r2SCAN+rVV10 gives the SnNiMn(110) surface (space group No. 216) (10.2 Å thin film) an E_vac − E_F of 4.4 eV.

r2SCAN+D3(BJ) gives MoNbSe₄ (space group No. 12) a crystallographic density D_x of 6.596 g/cc, an average distance from each atom to its closest neighbor of 2.545 angstrom, a length of lattice vector a of 26.24 angstrom, a cell length b of 3.388 angstrom, a c-axis lattice parameter of 5.863 angstrom and a lattice angle β of the conventional cell of 102.8 °.

HSE gives the GaV₄GeC₂(112̄0) surface (space group No. 187) (5.9 Å thin film) (remark: doubtful: it includes the strain energy of another functional's geometry) a surface formation energy of 2.7 J m-2.

GAM predicts that the Cu₂GeS₂Se(010) surface (space group No. 44) (22.4 Å thin film) (remark: doubtful: it includes the strain energy of another functional's geometry) has a surface formation energy of 0.3 J m-2.

PET-OMat-S (machine-learned potential) gives a lead atom occupying a silicon lattice site (Pb_Si) in vanadium disilicide (space group No. 139) (1 out of 18) a substitution energy of 3.6 eV.

MS-PBEl gives AuAg2Sn4 (space group C2/m) (remark: doubtful: it includes the strain energy of another functional's geometry) a formation energy from the elements of -0.1 eV atom⁻¹.

GGA-PBEsol predicts that Mg4La4ZnCd3In4 (space group P-43m) has a S-wave velocity of the polycrystalline material of 2.147 km s⁻¹ and an elastic Debye temperature θ_D of 244.0 K.

GGA-PBEsol gives a neutral vacant selenium site (VSe) in ZnCd₂S₂Se (space group No. 156) (24-atom cell, μ_i = μ_i(pure element)) a ΔE_f of 2.1 eV.

r2SCAN+rVV10 predicts that the Cs₂PoI₆(111) surface (space group No. 225) (6.8 Å thin film) has an ionization energy of 6.1 eV.

r²SCAN predicts that TiRhCu2 (space group P4/mmm) has a length of lattice vector a of 3.620 angstrom and a c-axis lattice parameter of 3.998 angstrom.

r²SCAN predicts that the anti-CdI2-type CTa₂(112̄0) surface (6.2 Å thin film) has an average distance from each atom to its closest neighbor of 2.119 angstrom, a distance between the top and bottom atomic planes of the slab of 4.558 angstrom and a shortest nearest-neighbor distance of 2.095 angstrom.

CAM-B3LYP gives NiV2O6 (space group Amm2) a calculated largest gap near E_F of 6.312 eV, a calculated HOMO-LUMO energy gap ΔE_HL of 6.312 eV and a largest atomic spin magnetic moment of 1.737 μB.

r2SCAN+SOC predicts that the (11-20) surface of CaMgAu2 (space group R-3m) (9.3 Å film) has an E_vac − E_F of 3.7 eV.

HSE gives the ordered Ga₀.₅Al₀.₅Bi(110) surface (space group No. 122) (4.5 Å thin film) a calculated energy band gap of 1.3 eV.

GGA-PBEsol gives InY₄SeS₂ (space group No. 119) a volume per atom of 23 Å^3/atom.

r²SCAN predicts that AlPt₂MgBa (space group No. 119) has a length of lattice vector a of 4.312 angstrom, a c-axis lattice parameter of 11.69 angstrom, a crystallographic density D_x of 8.840 g/cc, an average distance from each atom to its closest neighbor of 2.764 angstrom and a shortest nearest-neighbor distance of 2.611 angstrom.